First-principles data

Compound & Symmetry & Case & Method & Result \\
\hline
calcium hafnium oxide (CaHfO) & P-3m1 & - & r2SCAN meta-GGA & mass density 7.73 g/cm^3; decomposition energy (negative if stable) 48 meV/atom; crystal binding energy relative to isolated atoms 5.86 eV per atom; density of states at the Fermi level 0.24 per eV per atom \\
Ag2TaSbO6 & Fmmm & - & r2SCAN+rVV10 & mass density 6.46 g/cm^3; decomposition energy (negative if stable) 162 meV/atom; crystal binding energy relative to isolated atoms 5.03 eV per atom \\
KNi3TeO8 & R-3 & - & r2SCAN+U & mass density 4.09 g/cm^3; decomposition energy (negative if stable) 55 meV/atom \\
Hg4InAsSe4 & R3m & - & r2SCAN+rVV10 & mass density 7.54 g/cm^3; decomposition energy (negative if stable) 42 meV/atom; crystal binding energy relative to isolated atoms 2.21 eV per atom; density of states at the Fermi level 0.01 per eV per atom \\
copper platinum germanide (Cu2PtGe) & Pmmn & NSP calculation & r2SCAN meta-GGA & mass density 12.30 g/cm^3; crystal binding energy relative to isolated atoms 4.50 eV per atom; density of states at the Fermi level 0.343 per eV per atom \\
BiGeS4 & P-3 & - & r2SCAN+rVV10 & mass density 4.84 g/cm^3; decomposition energy (negative if stable) 84 meV/atom; crystal binding energy relative to isolated atoms 3.46 eV per atom \\
calcium zirconium arsenide (Ca3Zr4As3) & Cmmm & - & r2SCAN meta-GGA & mass density 4.72 g/cm^3; decomposition energy (negative if stable) 116 meV/atom; crystal binding energy relative to isolated atoms 4.68 eV per atom; density of states at the Fermi level 0.63 per eV per atom \\
barium zirconium sulfide (Ba2Zr3S8) & C2/m & - & r2SCAN+rVV10 & mass density 3.76 g/cm^3; decomposition energy (negative if stable) 52 meV/atom; crystal binding energy relative to isolated atoms 5.64 eV per atom \\